Simulation summary

| compound | space group | system | functional | remark | result |
|---|---|---|---|---|---|
| Sn3Ge3Si4 | Imm2 | uniaxial strain ε = +0.75% along [010] | DFT (LDA) | doubtful | electronic DOS in a window of about ±0.2 eV centered on the Fermi energy 0.062 states/eV per atom |
| WMo3Se8 | Imm2 | -0.8% isotropic strain within the (010) plane | GFN1-xTB (tight binding) | doubtful | me* 0.80 m₀ |
| ZrTiSi4 | C2/m | - | SevenNet-0 (machine-learned potential) | - | formation energy -0.61 eV atom⁻¹ |
| Ti3ReS8 | Pmm2 | - | r²SCAN+D3(BJ) | - | V/N 18.6 Å³/atom |